Computed values

| compound | space group | system | theory | remark | result |
|---|---|---|---|---|---|
| Nb2NiAl3 | P63/mmc | - | MACE-MPA-0 (machine-learned potential) | - | elastic stiffness coefficient c44 89.13 GPa; ν (Hill average) 0.250; aggregate compressional wave velocity V_P 6.981 km/s; transverse sound velocity v_t of the polycrystalline aggregate 4.030 km/s; Debye temperature from elastic wave velocities 538.8 K |
| PdAg6 | R-3 | - | EAM (force field) | - | elastic stiffness coefficient c44 28.44 GPa; ν (Hill average) 0.357; aggregate compressional wave velocity V_P 3.749 km/s; transverse sound velocity v_t of the polycrystalline aggregate 1.766 km/s; Debye temperature from elastic wave velocities 231.6 K |
| GaZn3Pd2Sc3 | P-6 | - | MACE-MPA-0 (machine-learned potential) | - | elastic stiffness coefficient c44 53.40 GPa; ν (Hill average) 0.315; aggregate compressional wave velocity V_P 4.511 km/s; transverse sound velocity v_t of the polycrystalline aggregate 2.344 km/s; Debye temperature from elastic wave velocities 300.7 K |
| ZnHgSSe | R3m | - | PBEsol | - | elastic stiffness coefficient c44 18.73 GPa; ν (Hill average) 0.349; aggregate compressional wave velocity V_P 3.627 km/s; transverse sound velocity v_t of the polycrystalline aggregate 1.746 km/s; Debye temperature from elastic wave velocities 203.2 K |
| BaNiIrSi2 | I-4m2 | - | PET-OMat-S (machine-learned potential) | - | elastic stiffness coefficient c44 48.52 GPa; ν (Hill average) 0.242; aggregate compressional wave velocity V_P 3.797 km/s; transverse sound velocity v_t of the polycrystalline aggregate 2.214 km/s; Debye temperature from elastic wave velocities 268.0 K |
| Bi5SbS4Te5 | P3m1 | - | PET-OMat-S+D3(BJ) (machine-learned potential) | - | elastic stiffness coefficient c44 21.48 GPa; ν (Hill average) 0.297 |
| Hf3Te2Se | R32 | - | PBEsol | - | elastic stiffness coefficient c44 118.5 GPa; ν (Hill average) 0.261; aggregate compressional wave velocity V_P 4.328 km/s; transverse sound velocity v_t of the polycrystalline aggregate 2.463 km/s; Debye temperature from elastic wave velocities 293.7 K |
| Ir2CoCr13 | P4/mmm | on the lattice of Fe13CoIr2 | MACE-MPA-0 (machine-learned potential) | - | elastic stiffness coefficient c44 111.0 GPa; ν (Hill average) 0.257; aggregate compressional wave velocity V_P 5.569 km/s; transverse sound velocity v_t of the polycrystalline aggregate 3.186 km/s; Debye temperature from elastic wave velocities 456.2 K |
| Al3Ru4Mo | P4/mmm | - | PET-OMAD-S (machine-learned potential) | - | elastic stiffness coefficient c44 111.3 GPa; ν (Hill average) 0.283; aggregate compressional wave velocity V_P 6.522 km/s; transverse sound velocity v_t of the polycrystalline aggregate 3.590 km/s; Debye temperature from elastic wave velocities 500.5 K |
| VTaSi | P-62m | - | PET-OMat-S (machine-learned potential) | - | elastic stiffness coefficient c44 133.4 GPa; ν (Hill average) 0.282; aggregate compressional wave velocity V_P 5.789 km/s; transverse sound velocity v_t of the polycrystalline aggregate 3.188 km/s; Debye temperature from elastic wave velocities 431.3 K |
| In8N7Sb | P-4m2 | - | PET-OMAD-S (machine-learned potential) | - | elastic stiffness coefficient c44 53.17 GPa; ν (Hill average) 0.339; theoretical Vickers hardness (H_v, empirical model) 5.908 GPa; aggregate compressional wave velocity V_P 4.848 km/s; transverse sound velocity v_t of the polycrystalline aggregate 2.392 km/s; Debye temperature from elastic wave velocities 309.3 K |
| Eu2Cs2AsSb | P4mm | - | SevenNet-0 (machine-learned potential) | doubtful: it relaxed to a cell whose proportions differ from the given one's by over 8% | elastic stiffness coefficient c44 6.83 GPa; ν (Hill average) 0.287; aggregate compressional wave velocity V_P 2.296 km/s; transverse sound velocity v_t of the polycrystalline aggregate 1.255 km/s; Debye temperature from elastic wave velocities 118.9 K |
| AlCr2TaC2 | P63/mmc | - | PET-OMat-S (machine-learned potential) | - | elastic stiffness coefficient c44 106.0 GPa; ν (Hill average) 0.239; aggregate compressional wave velocity V_P 6.070 km/s; transverse sound velocity v_t of the polycrystalline aggregate 3.556 km/s; Debye temperature from elastic wave velocities 519.0 K |
| full-Heusler AlRu2Ti | - | - | PBEsol | - | elastic stiffness coefficient c44 102.1 GPa; ν (Hill average) 0.308; aggregate compressional wave velocity V_P 6.566 km/s; transverse sound velocity v_t of the polycrystalline aggregate 3.458 km/s; Debye temperature from elastic wave velocities 481.4 K |
| Y3AlO6 | R3 | - | MACE-MPA-0 (machine-learned potential) | - | elastic stiffness coefficient c44 71.06 GPa; ν (Hill average) 0.303; aggregate compressional wave velocity V_P 6.970 km/s; transverse sound velocity v_t of the polycrystalline aggregate 3.705 km/s; Debye temperature from elastic wave velocities 524.1 K |
| Ag5Ni4 | I4/mmm | - | EAM (force field) | - | elastic stiffness coefficient c44 56.54 GPa; ν (Hill average) 0.363; aggregate compressional wave velocity V_P 3.865 km/s; transverse sound velocity v_t of the polycrystalline aggregate 1.794 km/s; Debye temperature from elastic wave velocities 245.8 K |